Simulation summary

Si on C's site near the interface of nitrided SiO2 on 4H-SiC(11-20), 3.8 Å into the 4H-SiC from interface 2, at a site bonded to 4 Si
functional: r2SCAN
remark: one site in one model; one charge is only metastable; the same calculation in HSE06 missed its lab check
E_t − E_v (+2/+1), 4H-SiC: -0.35 eV